SevenNet-0 (machine-learned potential) gives Mg2SnSiN4 (I-4, tetragonal) a bulk modulus of 139 GPa.
PET-OMat-S (machine-learned potential) predicts that ordered Ta0.5Nb0.5Ru (P4/mmm, tetragonal) (-2.4% isotropic strain within the (001) plane) has a lowest zone-center optical phonon frequency (negative if imaginary) of 101.9 1/cm.
PBEsol+U predicts that a sheet of CdMnCl4 has an E_vac − E_CBM of 3.77 eV.
PBE0@PBE predicts that Mg2PCl (R3m) has a theoretical band gap E_g of 1.73 eV.